{"formula": "La3SbSe2", "sg": "C2/m, No. 12", "xc": "DFT-r2SCAN", "density [g/cm3]": 6.28, "formation energy ΔEcp relative to the most competing phases [meV/atom]": 5, "cohesive energy (E_coh) [eV/atom]": 5.25, "DOS at the Fermi level [per eV per atom]": 0.47}
{"formula": "CaNiRuB2", "sg": "Fdd2, No. 43", "xc": "DFT-r2SCAN", "mean interband contribution to Im ε between 800 and 2500 nm": 26.5, "average C_abs/V of a small sphere in water (λ = 700–1350 nm) [μm² per μm³]": 4.8, "average C_abs/V of a small sphere in water (λ = 400–700 nm) [μm² per μm³]": 16.0}
{"formula": "Ba8Bi10O27", "sg": "R-3, No. 148", "xc": "DFT-r2SCAN", "magnetic moment [Bohr magnetons per atom]": 0.00}
{"formula": "Zr2Nb2C3", "sg": "R-3m, No. 166", "case": "(10-14) surface plane", "xc": "r2SCAN+rVV10", "work function φ [eV]": 3.36}
{"formula": "epsilon-GaTe", "sg": "P-6m2", "xc": "DFT-r2SCAN", "formation energy [eV/atom]": -0.44, "lab value": "GaTe (C2/m): formation enthalpy = -78 kJ/mol, or -0.40421 eV/atom (298 K, calorimetry)"}
{"formula": "CaZnSi", "sg": "P63/mmc, No. 194", "xc": "DFT-r2SCAN", "magnetic moment [Bohr magnetons per atom]": 0.00}
{"formula": "B3 AlAs", "case": "temperature: 300, mass of: As, mass: 35.6", "xc": "Boltzmann equation in r2SCAN, with As's mass set to 35.6", "wave-like tunneling fraction of the lattice thermal conductivity at 300 K from the Boltzmann transport equation in r2SCAN with the mass of one element altered [%]": 0.40, "4-phonon to total scattering rate ratio τ_4ph⁻¹/τ_tot⁻¹ for heat-carrying modes with one element's mass rescaled (phonon BTE, r2SCAN, 300 K) [%]": 9.2, "mean free path Λ50 at which the normalized cumulative κ_lat reaches 0.5 (r²SCAN BTE, one element's mass modified, T = 300 K) [nm]": 329.9, "κph,a (300 K, r2SCAN BTE, modified mass for one atomic species) [W/(m K)]": 92.10, "κL along b at 300 K (r2SCAN, phonon BTE, modified mass for one element) [W/(m K)]": 92.10, "lattice thermal conductivity along the c axis at 300 K (BTE, r2SCAN, one element's mass modified) [W/(m K)]": 92.10}
{"formula": "MgZn4Te5", "sg": "P3m1", "case": "gap: HSE06, wavelength: 589, thickness: 500", "xc": "r2SCAN with independent particles and HSE06's gap, at long wavelengths", "static refractive index in the independent-particle approximation": 2.612, "independent-particle birefringence Δn in the long-wavelength limit": 0.003}